formula, space group, functional, result
Lu5Rh4Ge10, P4/mbm, r²SCAN, Ge 4s orbital occupancy per atom 1.3; Ge 4s-band center vs. EF (occupied states) -8.97 eV; Ge 4p orbital occupancy per atom 2.8; Ge 4p-band center vs. EF (occupied states) -3.42 eV
TlSrLaBr6, P-31c, r2SCAN+rVV10 shifted to the HSE06 gap, n⊥c (λ = 589 nm) 1.86; RI at 589 nm (along c) 1.83
LaRhPdSnSb, P4/nmm, r²SCAN, free-carrier plasma energy without interband screening 4.45 eV; lowest of the three principal unscreened plasma energies 3.46 eV; ħω of the lowest plasmon 12.92 eV; −Re(ε)/Im(ε) at a wavelength of 633 nm 0.01; opaque-surface solar absorptance α_sol 46 %; luminous transmittance of a 10 nm thick film 40 %
NiPt9Al2, P4/mmm, r²SCAN, log-log slope of magnetic moment versus volume 1.79; bulk modulus B 246 GPa
Y2Mn3FeGe4, P-4m2, r²SCAN, bulk elastic modulus 90 GPa
GaSn, Pm-3m, r²SCAN, Ga 4s partial density of states at the Fermi level per eV per Ga atom 0.12; Ga 4p partial density of states at the Fermi level per eV per Ga atom 0.33; Sn 5s partial density of states at the Fermi level per eV per Sn atom 0.082; Sn 5p partial density of states at the Fermi level per eV per Sn atom 0.42
Ti4CoCu, P4/mmm, r²SCAN, Ti 3d orbital occupancy per atom 3.0; Ti 3d-band center vs. EF (occupied states) -1.42 eV; Co 3d orbital occupancy per atom 7.8; Co 3d-band center vs. EF (occupied states) -2.39 eV; Cu 3d orbital occupancy per atom 9.7; Cu 3d-band center vs. EF (occupied states) -3.46 eV
Ba2Cu3MgF14, P-1, r2SCAN shifted to the HSE06 gap, "n(589 nm) at 25° from the a axis 2.38; n (λ = 589 nm, E at 45° to c) 0.61; refractive index at 589 nm in a direction 44° from the b axis 1.70"
Hf3Ni3As4, I-43d, r2SCAN + spin-orbit coupling, hole-band spin splitting 65 meV; spin splitting of the conduction band 0.00 meV
PbTeS3, Pnma, r2SCAN+rVV10, "S 3p orbital occupancy per atom 4.6; sulfur 3p band centre (filled states only, valence band top at zero) -2.54 eV"
La3AsO7, Cmcm, r2SCAN shifted to the HSE06 gap, direct absorption onset at α = 1 μm⁻¹ 4.44 eV; computed onset–gap separation (E_onset − E_gap) 0.35 eV; direct absorption onset at α = 10 μm⁻¹ 5.06 eV; coefficient of direct absorption for 589 nm light 0.00 per μm; theoretical maximum power conversion efficiency of a 0.5 μm thick solar cell from direct absorption 0.0 %
Sr5Ga2Bi, I4/mcm, r²SCAN, bulk elastic modulus 27 GPa
K2Te2O5, P2_1/c, HSE06, computed Eg 4.63 eV
ScMg2Ga, P4/mmm, r²SCAN, Vzz at the Sc nucleus 1.48 ×10²¹ V/m²; asymmetry parameter η of the Sc EFG tensor 0.00; Sc quadrupolar coupling constant CQ (absolute value) 7.85 MHz; highest Sc NQR frequency 1.68 MHz; Vzz at the Mg nucleus 0.95 ×10²¹ V/m²; asymmetry parameter η of the Mg EFG tensor 0.49
AgBi(SO4)2, R-3, r²SCAN, m* of holes parallel to the (001) plane 4.1 m_e; hole effective mass along [001] 2.7 m_e
cubic perovskite EuPdH3, -, r²SCAN, Vzz at the Eu nucleus 0.00 ×10²¹ V/m²; Vzz at the Pd nucleus 0.00 ×10²¹ V/m²; Vzz at the H nucleus 0.30 ×10²¹ V/m²; asymmetry parameter η of the H EFG tensor 0.00; H quadrupolar coupling constant CQ (absolute value) 0.021 MHz; highest H NQR frequency 0.015 MHz